Calculated properties

Q: What does r2SCAN on HSE06 geometries give for the aluminum–aluminum complex (Al$_{Si}$–Al$_{Si}$) in sinoite (disilicon dinitride oxide) (charge +1, spin 3/2, about C1 symmetry, nucleus: Al with 1 O at 1.67 Å and 3 N at 1.79 to 1.89 Å, part of the defect, 1.88 Å from the atom with the most spin) (remark: the isotropic part lacks core polarization)?
A: The isotropic ²⁷Al HFCC is -15.5 MHz and the ²⁷Al dipolar hyperfine coupling b (A$_{∥}$ = a$_{iso}$ + 2b) is 0.33 MHz.

Q: What does vdW-DF2 give for hexafluorobutadiene adsorbed on bare Ta(110) (coverage 0.81 per nm², reacted: split into 4 × F (on Ta) and C4F2 (on Ta), 4 C-F bonds opened) (remark: the same calculation in r2SCAN+rVV10 missed its lab check; other products may be lower)?
A: The energy of reactive adsorption from the gas phase, negative for exothermic adsorption is -13.59 eV.

Task: estimate the B2GP-PLYP-D3(BJ)//ωB97X-D3(BJ) result for the gas-phase ion-pair formation e⁻ + MoO2Cl2(thf) → MoO2Cl(thf)⁺ + Cl⁻ + e⁻ (thf: tetrahydrofuran) (remark: not checked against measurements).
Answer: thermochemical threshold E$_{th}$(0 K) 6.78 eV

Task: estimate the detailed balance with unit sticking on rev-vdW-DF2 result for CHCCHCO adsorbed on the Rh (100) facet (remark: this method missed its lab check on binding energies).
Answer: log10 of the desorption rate constant in s⁻¹ at 200 °C -28.6, log10 of the desorption rate constant in s⁻¹ at 300 °C -20.3 and log10 of the desorption rate constant in s⁻¹ at 400 °C -14.4

Task: estimate the r2SCAN+rVV10 in VASP result for a single Al adatom on monolayer WS2 under 3% of biaxial tension (remark: this method missed its lab check on barriers; the program warned about an electronic state; may depend on the cell and k-mesh).
Answer: minimum activation energy for surface diffusion by hopping 0.281 eV

Task: estimate the ωB97M-V/SMD//B3LYP-D4 with 12 explicit outer waters result for the aqueous acid–base equilibrium [As(C$_{6}$H$_{4}$O$_{2}$)(OH)] ⇌ H⁺ + [AsO(C$_{6}$H$_{4}$O$_{2}$)]⁻ (ligand, in any protonation state: catecholate) (remark: this method missed its lab check; the method's mean absolute error on like measurements is 1.6 log units).
Answer: ionisation constant pKa at 25 °C 6.2 and ΔG°_rxn(25 °C) 35.2 kJ mol⁻¹

Task: estimate the BEEF-vdW on rescaled rev-vdW-DF2 geometries result for outward migration of hydrogen at the Ru(10-15) stepped surface (least strongly bound atom of the H adlayer (9.9 nm⁻², 10 per cell), from its lowest-energy site within 2.15 Å below the surface to its lowest-energy adsorption site, other adatoms remaining on the surface) (remark: not checked against measurements).
Answer: overall energy barrier without zero-point correction 0.34 eV

Q: What does RPBE//r2SCAN+rVV10 give for GaN(10-10), with one F on each top Ga and one H on each top N, after replacing 2.0 N per nm² by 3 F each (0.99 nm² cell) (remark: a rebuilt layer, which a real surface needn't reach)?
A: The vacuum level offset between the modified and unmodified surfaces (modified minus unmodified), referenced to the bulk-like region of the slab is 0.81 eV.

Q: What does DFT (r2SCAN) give for the hydrogen–tungsten complex (H$_{i}$–W$_{Hf}$) in baddeleyite-type hafnium dioxide (total magnetization (μB): 2 for q = +1, 1 for q = 0, metastable minimum for q = +1) (remark: the spin is unsure; a lower electronic state was found; one vibration describes it poorly; such values missed their lab check)?
A: The HR factor, q = +1, starting at the q = 0 geometry is 26, the ħΩ (charge +1, +1/0 configuration coordinate) is 98 meV and the ħΩ (charge 0, +1/0 configuration coordinate) is 84 meV.

Q: What does rev-vdW-DF2 give for an ordered monolayer of the thiol C12H10S (R-SH → RS* + ½ H2, R = biphenyl-4-yl) on clean NiAl(110) surface (4.33 molecules/nm², 2 per cell) (remark: not checked against measurements)?
A: The monolayer formation energy per molecule from the uncoated substrate and the vapor (negative values favorable) is -1.84 eV, the reaction energy per unit area relative to the uncoated surface and gas-phase molecules (negative = favorable) is -8.0 eV/nm² and the bare-surface work function Φ$_{0}$ is 4.90 eV.

Task: estimate the RPBE on r2SCAN geometries result for Bi substituted at the Ta position in non-crystalline Ni$_{50}$Ta$_{50}$ (mean value over the sites sampled) (remark: not checked against measurements; a learned potential made the glass; only 2 sites gave a value).
Answer: substitution energy relative to bulk Bi and bulk Ta 1.56 eV

Task: estimate the ωB97M-V/SMD//B3LYP-D4 with no outer waters result for the aqueous conversion of [Co(C3H4N2)3(H2O)3]²⁺ (octahedral, quartet, ligand bound by 3 ring N, protonated at ring N ×3) to [Co(C3H4N2)3(H2O)3]²⁺ (octahedral, doublet, ligand bound by 3 ring N, protonated at ring N ×3) (ligand, in any protonation state: imidazole) (remark: not checked against measurements).
Answer: standard free energy change ΔG° at 25 °C 34.3 kJ mol⁻¹

Q: What does rev-vdW-DF2 give for the band of the Si-O stretch of OH bonded to Si (mixed with the motion of the slab's own bonds; the highest in wavenumber of 3 such; one mode per cell) at the reacting site after the step O-H* + Si(nPr)(OMe)3 → O-Si(OMe)3* + C3H8 on alpha-cristobalite SiO$_{2}$ (101) surface carrying 4.9 × 10¹⁴ single silanols/cm² (in-plane cell area of 1.6 nm²) (remark: such values missed their lab check in r2SCAN+rVV10; the product may have lower forms)?
A: The harmonic normal-mode frequency is 982 1/cm.

Q: What does DFT-PBEsol give for a 5-atom Bi cluster on bare InP(110) (unreacted with the surface) (remark: the same calculation in r2SCAN+rVV10 missed its lab check; may include a change of the surface itself)?
A: The heaped or upright minus flat-lying energy difference is 0.01 eV.

Task: estimate the HSE06 at r2SCAN's lattice result for the vacancy–beryllium complex (V$_{As}$–Be$_{Al}$) in aluminium arsenide (charge 0, C3v symmetry, local vibrational mode: the 2nd highest of 2, in a phonon gap) (remark: its lab check passed, but had no case like this).
Answer: harmonic wavenumber for a supercell of 64 lattice sites with single-k-point sampling 293 1/cm

Task: estimate the r2SCAN+rVV10 result for a single Re adatom on bare TaC(100) (unreacted with the surface) (remark: this method missed its lab check).
Answer: energy released on adsorbing a free atom from vacuum (positive if exothermic) 4.32 eV